First-principles data

- surface reaction H2O(ads) → OH(ads) + H(ads) on Cp-covered Ir(211) (1.6 Cp nm⁻²), supercell area of 1.82 nm²: harmonic transition-state theory on rev-vdW-DF2 (remark: this method missed its lab check on clean surfaces' barriers) log₁₀ of the forward rate constant k_f (s⁻¹) at 200 °C 8.4, log₁₀ of the forward rate constant k_f (s⁻¹) at 300 °C 9.1, log₁₀ of the forward rate constant k_f (s⁻¹) at 400 °C 9.7, base-10 logarithm of the per-site reverse rate constant in s⁻¹ at 300 °C and unit coverages 2.9